Simulation summary

Task: estimate the MACE-MPA-0+D3(BJ) (machine-learned potential) result for yttrium aluminum chloride (YAlCl6) (C2).
Answer: Hill shear modulus 7.82 GPa, polycrystalline Young's modulus (Hill) 19.78 GPa and νH 0.265

Q: What does MACE-MPA-0 (machine-learned potential) give for tantalum hafnium molybdenum phosphide (Ta2HfMoP4) (Pmm2)?
A: The Hill shear modulus is 111.5 GPa, the polycrystalline Young's modulus (Hill) is 277.2 GPa, the νH is 0.243, the longitudinal sound velocity vl (polycrystalline) is 5.660 km/s, the isotropic aggregate VS is 3.296 km/s and the Debye temperature from elastic constants is 437.7 K.

Q: What does PET-OMAD-S (machine-learned potential) give for rock-salt SrSe (Fm-3m)?
A: The Hill shear modulus is 26.73 GPa, the polycrystalline Young's modulus (Hill) is 65.73 GPa, the elastic modulus C11 is 98.93 GPa, the elastic modulus C12 is 11.27 GPa, the elastic modulus C44 is 18.98 GPa and the maximum phonon frequency at Γ (simulation cell) is 145.4 cm⁻¹.

Q: What does SevenNet-0 (machine-learned potential) give for the Mg-Hf-Ir-In compound MgHfIrIn (F-43m)?
A: The Hill shear modulus is 13.18 GPa, the polycrystalline Young's modulus (Hill) is 38.24 GPa, the elastic modulus C11 is 149.5 GPa, the elastic modulus C12 is 118.9 GPa, the elastic modulus C44 is 11.92 GPa and the νH is 0.451.